Simulation summary

When interstitial hydrogen (H_i) in SnI2 [P-3m1, No. 164] is calculated with the study of a defect (r²SCAN+rVV10, against HSE06's band edges), the energy of formation of the defect with the Fermi energy at the gap centre, in the growth limit that favours it is 1.76 eV and the E_f(H_i⁺, E_F = E_VBM) is 0.95 eV. When In on Cd's site in LiCu3Cd6Ga4S14 [C2] is calculated with the study of a defect (r²SCAN, against HSE06's band edges), the energy of formation of the defect with the Fermi energy at the gap centre, in the growth limit that favours it is -1.18 eV.